DFT results

When GaAl2N3 in Cmc21, no. 36 is calculated with DFT (PBE), the lattice constant a is 3.157 Å, the lattice constant b is 16.41 Å and the lattice constant c is 5.097 Å.
We ran DFT (PBE) on NbSiC2 in R3m, no. 160 and found that its lattice constant a is 3.207 Å, its lattice constant c is 16.71 Å, its density is 4.855 g/cm³, its mean distance to the nearest neighbour is 1.967 Å and its shortest distance between two atoms is 1.928 Å.
When CoPtSi2 in Pmc21, no. 26 is calculated with DFT (PBEsol), the lattice constant a is 3.366 Å, the lattice constant b is 5.892 Å, the lattice constant c is 5.267 Å, the density is 9.862 g/cm³, the mean distance to the nearest neighbour is 2.290 Å and the shortest distance between two atoms is 2.257 Å.
When ZrMoS4 in Pmmn is calculated with PBE+D3(BJ), the lattice constant a is 3.316 Å, the lattice constant b is 11.73 Å, the lattice constant c is 5.856 Å, the density is 4.598 g/cm³, the mean distance to the nearest neighbour is 2.442 Å and the mean spacing of the layers is 5.866 Å.